| formula | case | functional | remark | BDE at 0 K [eV] |
|---|---|---|---|---|
| reaction CF₃CF=CHF(g) → CF₃CFCF(g) + H(g) | parent molecule: (Z)-1,2,3,3,3-pentafluoropropene | ωB97M-V//ωB97X-D3(BJ) | not checked against measurements | 4.98 |